DFT results

NiGe on Si(110) by r²SCAN with HSE06 band edges => electron barrier 0.570 eV, hole barrier 0.549 eV
film of SrPd5(0001) on aluminum phosphide (110) by r²SCAN+rVV10 with HSE06 band edges (remark: this method failed a lab check: a barrier's change between two metals on one substrate) => electron barrier 0.929 eV, hole barrier 1.34 eV
TaSi2 on Si(001) by r²SCAN with HSE06 band edges => electron barrier 0.571 eV, hole barrier 0.548 eV [experiment: TaSi2 on Si: Schottky barrier for electrons 0.59 eV (n-type), Schottky barrier for holes 0.52 eV (p-type)]
strontium stannate (001)–nickel(111) interface by r²SCAN+rVV10 with HSE06 band edges => electron barrier 0.288 eV
AlGaAs2(001) covered by diplatinum silicide by r²SCAN with HSE06 band edges (remark: this method failed a lab check: a barrier's change between two contacts on one III–V crystal; this method failed a lab check: a barrier's change between two nitrides or other such compounds on Si or Ge) => electron barrier 1.34 eV, hole barrier 0.397 eV
film of vanadium diboride (10-12) on cadmium telluride (110) by r²SCAN+rVV10 with HSE06 band edges (remark: this method failed a lab check: a barrier's change between two metals on one substrate) => electron barrier 0.0625 eV, hole barrier 1.23 eV
film of SrSn(010) on erbium oxyselenide (0001) by r²SCAN+rVV10 with HSE06 band edges (remark: this method failed a lab check: a barrier's change between two metals on one substrate; 4f levels left out) => electron barrier 0.299 eV, hole barrier 2.67 eV
CdZnTe2(001) covered by gadolinium monosilicide by r²SCAN with HSE06 band edges (remark: this method failed a lab check: a barrier's change between two contacts on one III–V crystal; this method failed a lab check: a barrier's change between two nitrides or other such compounds on Si or Ge; 4f levels left out) => electron barrier 0.440 eV, hole barrier 1.04 eV
film of tantalum dioxide (110) on K2PtS2(011) by r²SCAN+rVV10 with HSE06 band edges (remark: this method failed a lab check: a barrier's change between two metals on one substrate) => electron barrier 0.523 eV, hole barrier 1.88 eV
film of rhodium(111) on tungsten disulfide (0001) by r²SCAN+rVV10 with HSE06 band edges (remark: this method failed a lab check: a barrier's change between two metals on one substrate) => electron barrier 0.747 eV, hole barrier 0.757 eV
film of Nb6C5(110) on barium peroxide (110) by r²SCAN+rVV10 with HSE06 band edges (remark: this method failed a lab check: a barrier's change between two metals on one substrate) => electron barrier 1.51 eV, hole barrier 2.34 eV
Zr-terminated calcium zirconate (010)–osmium(0001) interface by r²SCAN+rVV10 with HSE06 band edges => electron barrier 2.51 eV
Mg-terminated potassium magnesium fluoride (001)–nickel monoaluminide (110) interface by r²SCAN+rVV10 with HSE06 band edges => electron barrier 4.24 eV
monolayer α-In2Se3 (octahedral In down) on Td-MoTe2 by r²SCAN+rVV10 with HSE06 band edges (remark: this method failed a lab check: a barrier's change between two contacts, against spectra) => electron barrier -0.180 eV, hole barrier 1.72 eV
film of Ir2Si(001) on zinc cyanamide (110) by r²SCAN+rVV10 with HSE06 band edges (remark: this method failed a lab check: a barrier's change between two metals on one substrate) => electron barrier 2.80 eV, hole barrier 2.12 eV
film of gold(111) on NaHoS2(0001) by r²SCAN+rVV10 with HSE06 band edges (remark: this method failed a lab check: a barrier's change between two metals on one substrate; 4f levels left out) => electron barrier 2.68 eV, hole barrier 0.430 eV
film of SrSn(111) on rubidium sulfide (110) by r²SCAN+rVV10 with HSE06 band edges (remark: this method failed a lab check: a barrier's change between two metals on one substrate) => electron barrier 0.527 eV, hole barrier 2.43 eV
amorphous Si0.7Ba0.3O1.7 on GaN by r²SCAN with hybrid band edges (remark: a learned potential made the glass; this method failed a lab check: barrier for electrons) => electron barrier 2.88 eV
P63/mmc Mg(0001) on F-43m YPtSb(110) by r²SCAN+rVV10 with HSE06 band edges (remark: this method failed a lab check: a barrier's change between two metals on one substrate) => electron barrier 0.620 eV, hole barrier 0.0225 eV
arsenene monolayer/molybdenum(110) by r²SCAN+rVV10 with HSE06 band edges (remark: this method failed a lab check: a barrier's change between two contacts, against spectra) => electron barrier 0.812 eV, hole barrier 1.29 eV
polar orthorhombic hafnia-structured zirconia(100)–tin(100) interface by r²SCAN+rVV10 with HSE06 band edges => electron barrier 1.40 eV
film of titanium aluminide (110) on cadmium diarsenide (100), lattice match 3 by r²SCAN+rVV10 with HSE06 band edges (remark: this method failed a lab check: a barrier's change between two metals on one substrate) => electron barrier 0.150 eV, hole barrier 0.760 eV
Cmcm ZrSi2(010) on P63mc ZnO(10-10) by r²SCAN+rVV10 with HSE06 band edges (remark: this method failed a lab check: a barrier's change between two metals on one substrate) => electron barrier -0.165 eV, hole barrier 2.69 eV
film of palladium(110) on neodymium aluminate (10-14) by r²SCAN+rVV10 with HSE06 band edges (remark: this method failed a lab check: a barrier's change between two metals on one substrate; 4f levels left out) => electron barrier 2.37 eV, hole barrier 3.31 eV
film of tantalum diantimonide (001) on BaB2Se6(001) by r²SCAN+rVV10 with HSE06 band edges (remark: this method failed a lab check: a barrier's change between two metals on one substrate) => electron barrier 0.880 eV, hole barrier 1.71 eV
Im-3m Nb(110) on C2/m MgMoO4(110) by r²SCAN+rVV10 with HSE06 band edges (remark: this method failed a lab check: a barrier's change between two metals on one substrate) => electron barrier 0.956 eV, hole barrier 4.16 eV
film of triiron silicide (111) on lanthanum oxysulfide (0001) by r²SCAN+rVV10 with HSE06 band edges (remark: this method failed a lab check: a barrier's change between two metals on one substrate) => electron barrier 1.33 eV, hole barrier 2.75 eV
In2AsP(001) covered by nickel disilicide by r²SCAN with HSE06 band edges (remark: this method failed a lab check: a barrier's change between two contacts on one III–V crystal; this method failed a lab check: a barrier's change between two nitrides or other such compounds on Si or Ge) => electron barrier 0.157 eV, hole barrier 0.594 eV
film of LaZn5(10-10) on tetragonal barium titanate (110) by r²SCAN+rVV10 with HSE06 band edges (remark: this method failed a lab check: a barrier's change between two metals on one substrate) => electron barrier 0.0585 eV, hole barrier 3.23 eV
P-3m1 TiSe2(0001) on R-3m RbNdO2(0001) by r²SCAN+rVV10 with HSE06 band edges (remark: this method failed a lab check: a barrier's change between two metals on one substrate; 4f levels left out) => electron barrier 4.07 eV, hole barrier 0.717 eV
film of ruthenium(10-10) on MgTe2O5(010) by r²SCAN+rVV10 with HSE06 band edges (remark: this method failed a lab check: a barrier's change between two metals on one substrate) => electron barrier 2.12 eV, hole barrier 1.15 eV
film of LaPd3(100) on cubic cadmium selenide (110), lattice match 2 by r²SCAN+rVV10 with HSE06 band edges (remark: this method failed a lab check: a barrier's change between two metals on one substrate) => electron barrier -0.00672 eV, hole barrier 1.40 eV